Q: What does DFT-PBEsol give for a sheet of Ga$_6$Se$_3$Te$_2$S (remark: doubtful)?
A: The electron affinity χ is 3.86 eV.

Task: estimate the DFT-PBE result for Zn substituting for Al in In2AlAsSb2 [P3m1] (1 in 4).
Answer: electronic density of states near the Fermi level (within about 0.4 eV) 0.154 states/eV per atom

Task: estimate the DFT-PBE result for trigonal La$_3$Ti$_2$AlO$_9$ [No. 164].
Answer: V/N 12.0 Å3/atom

Task: estimate the DFT-PBE result for tetragonal TiNbRu$_2$(110) surface [No. 123] (8.6 Å thick film) (remark: doubtful: it includes the strain energy of another functional's geometry).
Answer: γ$_{surf}$ 2.31 J/m²

Task: estimate the MACE-MPA-0+D3(BJ) (machine-learned potential) result for monoclinic GaAl$_2$PSb$_2$ [No. 8].
Answer: V/N 25.3 Å3/atom

Q: What does HSE06@PBE give for a sheet of orthorhombic PbSn$_3$O$_4$ [No. 25] (2-layer)?
A: The theoretical energy gap is 1.79 eV.

Q: What does SevenNet-l3i5 (machine-learned potential) give for orthorhombic Ga$_3$As$_2$Sb [No. 44]?
A: The formation enthalpy is -0.26 eV/atom.

Q: What does rev-vdW-DF2 give for a neutral C interstitial in TiSi4C5 [R3m] (40-atom cell, from the pure elements) (remark: doubtful: it includes the strain energy of another functional's geometry)?
A: The defect formation energy is 1.86 eV.